amorphous InGaZnO4 (cooled at 3 K/ps), O atom (neighbours In at 2.16 Å (which has 6 O), In at 2.18 Å (6 O), In at 2.19 Å (6 O); 3.76 Å from the defect) at an O vacancy (charge 0; the missing O was bonded to 2 Ga and 1 Zn; nearest metals Zn at 1.4 Å, Ga at 1.6 Å, Ga at 2.6 Å, Ga at 3.2 Å and Zn at 3.5 Å), 1 eV broadening, energy scale calibrated to ZnO's measured peak by r²SCAN with a full core hole (remark: such values missed their lab check; a learned potential made the glass) → onset of the O K-edge absorption (where the cross-section reaches 0.25 Mb) 531.04 eV, centroid of the O K-edge absorption (over 528 to 548 eV) 537.95 eV, peak energy of the O K-edge absorption (1st of 2 peaks) 532.6 eV, peak energy of the O K-edge absorption (2nd of 2 peaks) 537.4 eV
Si(001)-(2×1):Cl surface, apart from the reacting sites, reaction Ga(C2H5)3(g) → Ga(C2H5)2* + C2H5* (dissociative adsorption) at the two atoms of one dimer (bare Si and bare Si), surface cell area 2.36 nm² by r²SCAN+rVV10 (remark: not checked against measurements) → reaction energy (from the separated reactants to the product) -3.04 eV
amorphous SiO$_2$ film surface with an areal OH density of 4.1/nm², tricarbonyl(cycloheptatriene)molybdenum adsorbed on a full inhibitor layer of bis(dimethylamino)dimethylsilane (bound by SiMe2(NMe2)2 + H* → SiC4H12N* + C2H7N; 2.1 per nm²), 1.45 nm² surface unit cell by transition-state theory on rev-vdW-DF2//r²SCAN+rVV10 (remark: not checked against measurements; one patch of a glass that a learned potential made; the slab has a lower form; with estimated vibrations) → Arrhenius activation energy of molecular desorption (250 °C) 0.66 eV, log10 of the rate constant of molecular desorption in s⁻¹ (150 °C) 10.0, log10 of the rate constant of molecular desorption in s⁻¹ (250 °C) 11.6, log10 of the rate constant of molecular desorption in s⁻¹ (350 °C) 12.6
a vacancy of Ga in free-standing monolayer GaTe by HSE06 (remark: not checked against measurements) → formation energy when neutral (from solid Ga) 2.42 eV, formation energy when neutral (Ga-rich) 2.42 eV, formation energy when neutral (Te-rich) 1.49 eV
unmodified HfO$_2$($\bar{1}$11) in the monoclinic phase, ordered monolayer of the phosphonic acid C11H25O4P (R-PO(OH)2 → RPO3H* + H*, R = 11-hydroxyundecyl, H* on a surface anion), grafting density 2.29 molecules/nm², 1 per simulation cell by optB88-vdW on rev-vdW-DF2 geometries (remark: not checked against measurements; protons moved, so the layer isn't quite the equation's product) → reaction energy per molecule (from the uncoated surface and the gas, negative if favourable) -4.86 eV
the reaction tmm* → CH2C(CH)CH2* + H* on Ru(0001), tmm: trimethylenemethane by r²SCAN+rVV10//rev-vdW-DF2 (remark: the same calculation in rev-vdW-DF2 missed its lab check) → activation barrier from the adsorbed reactant 0.75 eV